{"formula": "WSi2", "sg": "I4/mmm", "case": "C11b, uniaxial strain ⊥ (110), transverse lattice vectors fixed", "xc": "r²SCAN", "minimum phonon frequency over q-points commensurate with a small supercell at a tensile strain of 6% (excluding acoustic modes at Γ, imaginary given as negative) [THz]": 3.25, "minimum phonon frequency over q-points commensurate with a small supercell at a tensile strain of 9% (excluding acoustic modes at Γ, imaginary given as negative) [THz]": 2.70}
{"formula": "Mo", "sg": "Im-3m", "case": "under uniaxial strain perpendicular to (110), in-plane lattice parameters fixed", "xc": "r²SCAN", "remark": "past the first instability in r2SCAN", "minimum phonon frequency over q-points commensurate with a small supercell at a tensile strain of 21% (excluding acoustic modes at Γ, imaginary given as negative) [THz]": -0.36, "minimum phonon frequency over q-points commensurate with a small supercell at a tensile strain of 24% (excluding acoustic modes at Γ, imaginary given as negative) [THz]": -2.02}
{"formula": "C", "sg": "Fd-3m", "case": "in compression along [100], other stresses relaxed", "xc": "r²SCAN", "min. phonon freq. (24% compressive strain, small-supercell q-points, excl. Γ acoustic modes, imaginary if < 0) [THz]": 17.15}
{"formula": "Ir", "sg": "Fm-3m", "case": "under uniaxial tension along [111], all other stress components relaxed", "xc": "r²SCAN", "remark": "past the first instability in r2SCAN", "minimum phonon frequency over q-points commensurate with a small supercell at a tensile strain of 10% (excluding acoustic modes at Γ, imaginary given as negative) [THz]": -1.76, "minimum phonon frequency over q-points commensurate with a small supercell at a tensile strain of 15% (excluding acoustic modes at Γ, imaginary given as negative) [THz]": -3.25}
{"formula": "MoSi2", "sg": "I4/mmm", "case": "C11b, tension ∥ [101], all other σij = 0", "xc": "r²SCAN", "remark": "past the first instability in r2SCAN", "minimum phonon frequency over q-points commensurate with a small supercell at a tensile strain of 12.5% (excluding acoustic modes at Γ, imaginary given as negative) [THz]": -1.46}
{"formula": "TiN", "sg": "Fm-3m", "case": "relaxed (110)[1-10] shear, constant hydrostatic P = 4 GPa, stress and strain measured from the pressurized state", "xc": "r²SCAN", "min. phonon freq. (10.5% shear strain, small-supercell q-points, excl. Γ acoustic modes, imaginary if < 0) [THz]": 2.32}
{"formula": "Ge", "sg": "Fd-3m", "case": "under uniaxial tension along [110], all other stress components relaxed", "xc": "r²SCAN", "minimum phonon frequency over q-points commensurate with a small supercell at a tensile strain of 17.5% (excluding acoustic modes at Γ, imaginary given as negative) [THz]": 1.95}
{"formula": "RuAl", "sg": "Pm-3m", "case": "constant hydrostatic P = 4 GPa, tension ∥ [100], other σij relaxed, σ and ε referenced to the state under P alone", "xc": "r²SCAN", "minimum phonon frequency over q-points commensurate with a small supercell at a tensile strain of 15% (excluding acoustic modes at Γ, imaginary given as negative) [THz]": 2.28}
{"formula": "CeO2", "sg": "Fm-3m", "case": "cubic fluorite, shear plane (001), shear direction [110], all other σij = 0", "xc": "r²SCAN", "remark": "past the first instability in r2SCAN", "min. phonon freq. (24.5% shear strain, small-supercell q-points, excl. Γ acoustic modes, imaginary if < 0) [THz]": -1.78, "min. phonon freq. (28% shear strain, small-supercell q-points, excl. Γ acoustic modes, imaginary if < 0) [THz]": -2.38}
{"formula": "Ru", "sg": "P63/mmc", "case": "under uniaxial strain perpendicular to (10-10), in-plane lattice parameters fixed", "xc": "r²SCAN", "remark": "past the first instability in r2SCAN", "minimum phonon frequency over q-points commensurate with a small supercell at a tensile strain of 15% (excluding acoustic modes at Γ, imaginary given as negative) [THz]": -1.59}
{"formula": "Rh", "sg": "Fm-3m", "case": "under uniaxial strain perpendicular to (100), in-plane lattice parameters fixed", "xc": "r²SCAN", "remark": "run without spin, though a magnetic state lies lower at the highest stress", "minimum phonon frequency over q-points commensurate with a small supercell at a tensile strain of 6% (excluding acoustic modes at Γ, imaginary given as negative) [THz]": 2.80, "minimum phonon frequency over q-points commensurate with a small supercell at a tensile strain of 9% (excluding acoustic modes at Γ, imaginary given as negative) [THz]": 2.20}
{"formula": "Ta", "sg": "Im-3m", "case": "under (112)[-1-11] shear, all other stress components relaxed", "xc": "r²SCAN", "min. phonon freq. (10.5% shear strain, small-supercell q-points, excl. Γ acoustic modes, imaginary if < 0) [THz]": 1.31, "min. phonon freq. (14% shear strain, small-supercell q-points, excl. Γ acoustic modes, imaginary if < 0) [THz]": 0.82}
{"formula": "Fe", "sg": "Im-3m", "case": "in tension along [100], other stresses relaxed", "xc": "GGA-PBEsol", "minimum phonon frequency over q-points commensurate with a small supercell at a tensile strain of 16.2% (excluding acoustic modes at Γ, imaginary given as negative) [THz]": 3.32}
{"formula": "GaN", "sg": "P63mc", "case": "wurtzite, equibiaxial tensile strain in the (0001) plane, out-of-plane stress relaxed", "xc": "r²SCAN", "lowest vibrational frequency of a small supercell biaxially strained by 14% (rigid translations removed, imaginary shown as negative) [THz]": 3.25}
{"formula": "InP", "sg": "F-43m", "case": "constant hydrostatic P = 4 GPa, tension ∥ [111], other σij relaxed, σ and ε referenced to the state under P alone", "xc": "r²SCAN", "minimum phonon frequency over q-points commensurate with a small supercell at a tensile strain of 10% (excluding acoustic modes at Γ, imaginary given as negative) [THz]": 1.73, "minimum phonon frequency over q-points commensurate with a small supercell at a tensile strain of 15% (excluding acoustic modes at Γ, imaginary given as negative) [THz]": 1.42}
{"formula": "Cu", "sg": "Fm-3m", "case": "under (111)[-1-12] shear, all other stress components relaxed", "xc": "r²SCAN", "remark": "past the first instability in r2SCAN", "min. phonon freq. (14% shear strain, small-supercell q-points, excl. Γ acoustic modes, imaginary if < 0) [THz]": 1.68, "min. phonon freq. (24.5% shear strain, small-supercell q-points, excl. Γ acoustic modes, imaginary if < 0) [THz]": -1.79}
{"formula": "NiAl", "sg": "Pm-3m", "case": "constant hydrostatic P = 8 GPa, tension ∥ [100], other σij relaxed, σ and ε referenced to the state under P alone", "xc": "r²SCAN", "remark": "past the first instability in r2SCAN", "minimum phonon frequency over q-points commensurate with a small supercell at a tensile strain of 40% (excluding acoustic modes at Γ, imaginary given as negative) [THz]": 1.23, "minimum phonon frequency over q-points commensurate with a small supercell at a tensile strain of 42.5% (excluding acoustic modes at Γ, imaginary given as negative) [THz]": -1.60, "minimum phonon frequency over q-points commensurate with a small supercell at a tensile strain of 47.5% (excluding acoustic modes at Γ, imaginary given as negative) [THz]": -3.67, "minimum phonon frequency over q-points commensurate with a small supercell at a tensile strain of 55% (excluding acoustic modes at Γ, imaginary given as negative) [THz]": -5.52}
{"formula": "SiC", "sg": "F-43m", "case": "under (111)[-1-12] shear, all other stress components relaxed", "xc": "r²SCAN", "min. phonon freq. (28% shear strain, small-supercell q-points, excl. Γ acoustic modes, imaginary if < 0) [THz]": 4.74}
{"formula": "Ni", "sg": "Fm-3m", "case": "in shear on (001) along [100], other stresses relaxed", "xc": "GGA-PBEsol", "min. phonon freq. (10.5% shear strain, small-supercell q-points, excl. Γ acoustic modes, imaginary if < 0) [THz]": 2.30}
{"formula": "Al", "sg": "Fm-3m", "case": "under (111)[1-10] shear, all other stress components relaxed", "xc": "r²SCAN", "remark": "past the first instability in r2SCAN", "min. phonon freq. (17.5% shear strain, small-supercell q-points, excl. Γ acoustic modes, imaginary if < 0) [THz]": -1.77}
{"formula": "TaN", "sg": "P-6m2", "case": "WC-type phase, stretched in the [0001] direction under uniaxial stress conditions", "xc": "r²SCAN", "minimum phonon frequency over q-points commensurate with a small supercell at a tensile strain of 10% (excluding acoustic modes at Γ, imaginary given as negative) [THz]": 2.62, "minimum phonon frequency over q-points commensurate with a small supercell at a tensile strain of 15% (excluding acoustic modes at Γ, imaginary given as negative) [THz]": 1.75}
{"formula": "TaC", "sg": "Fm-3m", "case": "in tension along [100], other stresses relaxed", "xc": "r²SCAN", "minimum phonon frequency over q-points commensurate with a small supercell at a tensile strain of 5% (excluding acoustic modes at Γ, imaginary given as negative) [THz]": -0.56}
{"formula": "LiNbO3", "sg": "R3c", "case": "LiNbO3-type crystal, [10-10] compressive loading, cell otherwise free to relax", "xc": "r²SCAN", "min. phonon freq. (12% compressive strain, small-supercell q-points, excl. Γ acoustic modes, imaginary if < 0) [THz]": 2.81, "min. phonon freq. (16% compressive strain, small-supercell q-points, excl. Γ acoustic modes, imaginary if < 0) [THz]": 1.81}
{"formula": "AlAs", "sg": "F-43m", "case": "in tension along [111], other stresses relaxed", "xc": "r²SCAN", "minimum phonon frequency over q-points commensurate with a small supercell at a tensile strain of 15% (excluding acoustic modes at Γ, imaginary given as negative) [THz]": 2.59}